Calculated properties

With r2SCAN ΔSCF on r2SCAN+rVV10 geometries, we obtain for a surface Al atom (bonded to 3 N, and to N of the adsorbate; 0.1 Å above the adsorbate-free surface's top heavy atom) beside intact adsorbed SiH3(NMe2) on pristine AlN (10-10) facet (adsorption density 1.08 nm⁻²) (remark: its lab check passed, but had no case like this; at best metastable, as a reacted form is lower) an Al 2p3/2 relative binding energy (substrate line set to zero) of 0.39 eV, an initial-state term of ΔE_B(Al 2p3/2) relative to the substrate line of 0.31 eV and a ΔBE_final(Al 2p3/2) vs. substrate peak of 0.08 eV.
Calculations on a surface Al atom (bonded to 5 O, and to N of the adsorbate; 1.6 Å below the adsorbate-free surface's top heavy atom) beside intact adsorbed pyridine on hydroxylated α-Al2O3(1-102), with 4.1 terminal OH and 4.1 bridging OH per nm² (coverage 0.82 per nm²) with r2SCAN ΔSCF on r2SCAN+rVV10 geometries yield an Al 2p3/2 relative binding energy (substrate line set to zero) of 0.11 eV, an initial-state term of ΔE_B(Al 2p3/2) relative to the substrate line of 0.07 eV and a ΔBE_final(Al 2p3/2) vs. substrate peak of 0.04 eV.